Compound, Case, Theory, Remark, Distance between Al and its nearest O neighbour [Å], Distance from Al to each of its 2nd to 3rd closest O neighbors [Å], Separation between aluminum and its 4th closest neighboring oxygen atom [Å], Distance between Al and its nearest Zn neighbour [Å]
ZnO, "interstitial Al, net charge +3 e", r2SCAN, its structure depends on the supercell's size, 1.75, 1.79, 1.81, 2.61